Calculated properties

According to HSE, the neutral $\mathrm{Va_{Se}}$ defect (site 1 of 3) in a sheet of ordered W$_{0.5}$Mo$_{0.5}$S$_{0.5}$Se$_{1.5}$ (36-atom host supercell) (remark: doubtful) has an ionization potential (IP) of 5.91 eV.
At the DFT-LDA level, the $\mathrm{As_{S}}$ defect (site 3 of 3) in a sheet of chlorothiodithiazyl chloride (N$_{2}$S$_{3}$Cl$_{2}$) (1 out of 15) (remark: doubtful) shows an ionization potential (IP) of 5.27 eV.
At the r2SCAN+rVV10 level, a sheet of ordered MoS$_{1.5}$Te$_{0.5}$ (space group Pmc2$_{1}$) (thickness 1 layer) (remark: doubtful) shows an ionization potential (IP) of 6.21 eV.
According to optB88-vdW, the (0 0 1) facet of gallium orthovanadate (GaVO$_{4}$) (space group C2/m) (12.4 Å thick film) has an ionization potential (IP) of 7.16 eV.
At the GGA-PBEsol level, LaYO$_{4}$(0 1 0) surface (space group Cm) (7.9 Å thick film) shows an ionization potential (IP) of 3.96 eV.
According to TASK, a sheet of hafnium molybdate (HfMo$_{2}$O$_{8}$) has an ionization potential (IP) of 9.37 eV.
According to HISS, TlGeSbBr$_{6}$(11$\bar{2}$0) surface (space group P312) (7.1 Å thick film) has an ionization potential (IP) of 6.94 eV.
According to DFT-LDA, a sheet of BiSb$_{2}$GaSe$_{6}$ (space group Cm) (number of layers: 3) (remark: doubtful) has an ionization potential (IP) of 5.65 eV.
According to rev-vdW-DF2, ordered In$_{0.2}$Al$_{0.8}$As$_{0.8}$Sb$_{0.2}$(11$\bar{2}$0) surface (space group R3m) (8.3 Å thick film) has an ionization potential (IP) of 5.29 eV.
According to DFT-LDA, ordered Ga$_{0.5}$Al$_{1.5}$NP(0 1 0) surface (space group Cm) (8.6 Å thick film) has an ionization potential (IP) of 5.09 eV.
According to r²SCAN, a neutral W-on-Mo antisite (site 1 of 2) in a sheet of W3Mo2S10 (30-atom cell) has an ionization potential (IP) of 5.97 eV.
According to r²SCAN, a (10-10) film of caesium bromide (CsBr) (ca. 13 Å thick) has an ionization potential (IP) of 4.96 eV.
At the GGA-PBEsol level, the (100) surface of CsRbSb2S4 (space group C2) (15.8 Å film) shows an ionization potential (IP) of 4.20 eV.
According to HSE, Rb$_{2}$AgAuH$_{6}$(1 0 0) surface (space group I4/mmm) (8.7 Å thick film) has an ionization potential (IP) of 5.32 eV.
Experiment gives CdSe (wurtzite, P63mc) an ionisation energy of 6.5 eV. At the DFT-LDA level, the (100) surface of CdSe (space group Pmmn) (10.8 Å film) shows an ionization potential (IP) of 5.98 eV.
According to GGA-PBEsol, the (11-20) surface of MgCdSeTe (space group R3m) (4.4 Å film) has an ionization potential (IP) of 5.84 eV.
At the GGA-PBEsol level, In$_{5}$NP$_{2}$Sb$_{2}$(11$\bar{2}$0) surface (space group R3m) (6.3 Å thick film) (remark: doubtful: the cells may differ in a second way, such as a distortion that only some of them made, so their differences needn't come from the stated change) shows an ionization potential (IP) of 4.93 eV.
According to HSE, the (010) surface of Ba3NF3 (space group P21/m) (8.0 Å film) has an ionization potential (IP) of 2.58 eV.
According to GGA-PBEsol, the (010) surface of Tl2Cu2HfS4 (space group C2/m) (3.7 Å film) has an ionization potential (IP) of 5.23 eV.
At the PBEsol+D3(BJ) level, the (100) surface of MgZnO2 (space group P-4m2) (8.1 Å film) shows an ionization potential (IP) of 5.53 eV.
At the GGA-PBEsol level, Rb$_{2}$RhCo$_{2}$S$_{4}$(1 1 0) surface (space group Fmmm) (4.9 Å thick film) shows an ionization potential (IP) of 3.16 eV.
According to HSE, ordered Cd$_{0.25}$Zn$_{0.75}$Te(0 1 0) surface (space group Cm) (10.9 Å thick film) has an ionization potential (IP) of 5.71 eV.
At the WC level, a (100) film of SrAl$_{2}$Te$_{4}$ (thickness ≈ 12 Å, indices referred to the ordered cell) shows an ionization potential (IP) of 5.37 eV.
At the HISS level, a (001) film of RbNaCdO$_{2}$ (thickness ≈ 7 Å, indices referred to the ordered cell) shows an ionization potential (IP) of 4.89 eV.
At the GGA-PBEsol level, the (11$\bar{2}$0) facet of lithium metaantimonate (LiSbO$_{3}$) (space group R$\bar{3}$c) (10.4 Å thick film) shows an ionization potential (IP) of 7.37 eV.
According to r2SCAN+D3(BJ)-ATM, LuYO$_{4}$(0 1 0) surface (space group Cm) (7.3 Å thick film) has an ionization potential (IP) of 4.45 eV.
At the GGA-PBEsol level, RbCaSb(1 0 0) surface (space group P4/nmm) (10.7 Å thick film) shows an ionization potential (IP) of 3.33 eV.
At the GGA-PBEsol level, the (010) surface of Pb3CdSeTe3 (space group Cm) (4.4 Å film) shows an ionization potential (IP) of 4.86 eV.
At the GGA-PBEsol level, cubic NaO$_{3}$Cl(1 1 0) surface (9.3 Å thick film) shows an ionization potential (IP) of 6.57 eV.
According to r²SCAN, CsMo$_{3}$S$_{3}$(0001) surface (space group P6$_{3}$/m) (8.8 Å thick film) has an ionization potential (IP) of 4.12 eV.
At the TM level, a sheet of CuBiSeTe (space group R-3m) (1 layer) shows an ionization potential (IP) of 5.04 eV.
At the HSEsol level, the (010) surface of CsAsH (space group C2/m) (5.6 Å film) shows an ionization potential (IP) of 2.01 eV.